First-principles data

formula; system; theory; remark; result
Si(100)-(2×1), with one NH2 and one H on each dimer, and every NH2 on the same side of the row; "band of the rock of CH3 bonded to Si (the 3rd highest in wavenumber of 3 such; one mode per cell) at the reacting site after the step N-H* + SiMe3(NMe2) → N-SiMe3* + HNMe2, 1.2 nm² cell"; rev-vdW-DF2; "not checked against measurements; the product may have lower forms"; infrared intensity (per cell, field normal to the surface) 0.1 km/mol
SiO2(101) (α-cristobalite, 4.9 single silanols/nm²); "band of the Si-O stretch of OH bonded to Si (mixed with the bend of OH bonded to Si; motion of the slab's own bonds; 5 modes per cell) at the reacting site before the step O-H* + SiH3(NiPr2) → O-SiH3* + HNiPr2, 1.6 nm² surface cell"; PBEsol; not checked against measurements; infrared intensity (per cell, field normal to the surface) 300 km/mol
amorphous InGaZnO4 surface carrying 6.9 × 10¹⁴ OH/cm²; "band of the antisymmetric Si-Cl stretch of Cl bonded to Si (2 modes per cell) at the reacting site after the step O-Si(SiCl3)Cl2* + H2O → O-Si(SiCl3)Cl(OH)* + HCl (earlier: Si2Cl6 binds at O-H and loses Cl as HCl; SiCl3 = trichlorosilyl), 1.2 nm² surface cell"; PBEsol; "not checked against measurements; one small patch, and a learned potential made the glass; another conformer than in r2SCAN+rVV10; the product may have lower forms; rough, from few k-points"; infrared intensity (per cell, summed over both in-plane directions) 280 km/mol
bare Ru(0001); "band of the rock of CH2 bonded to three Ru (mixed with the wag of CH2 bonded to three Ru; one mode per cell) at the reacting site after the step Me* → CH2* + H* (earlier: Me is adsorbed alone), 1.0 nm² cell"; r²SCAN+rVV10; "not checked against measurements; the product may have lower forms"; infrared intensity (per cell, field normal to the surface) 0.4 km/mol